Simulation summary

crystal; symmetry; method; remark; result
2H-BaNiO3; P63/mmc; r2SCAN meta-GGA; -; "ρ 6.13 g cm⁻³; E_coh 5.00 eV/atom"
Lu2In; P63/mmc; r2SCAN meta-GGA; -; "max. atomic moment 0.13 μ_B; saturation magnetic polarisation Js 0.06 T; Fermi-level spin polarization magnitude 36 %; lowest energy among non-FM spin configurations, referenced to FM 1 meV per magnetic atom"
CsIrSe2; R-3m; DFT (PBE); -; total magnetic moment per atom 0.00 Bohr magnetons per atom
Fe3O4; Imma; r2SCAN+U; -; lowest energy among non-FM spin configurations, referenced to FM -195 meV per magnetic atom
CaNiO2Cl; Cmcm; r2SCAN+U; the magnetic order is undecided; total magnetic moment per atom 0.00 Bohr magnetons per atom
TiFe2C; P4/nmm; r2SCAN+rVV10; -; "max. atomic moment 2.82 μ_B; saturation magnetic polarisation Js 1.33 T; Fermi-level spin polarization magnitude 26 %; lowest energy among non-FM spin configurations, referenced to FM 19 meV per magnetic atom"
Cs2Zn3N2S; Cc; r2SCAN meta-GGA; -; formation energy -0.43 eV/atom
Fe2Ni3S2; R-3m; DFT (PBEsol); -; formation energy 0.02 eV/atom